Simulation summary

crystal & symmetry & functional & formation energy [eV per atom] \\
\hline
Cs$_{3}$AuF$_{6}$ & C2/m & r2SCAN & -2.27 \\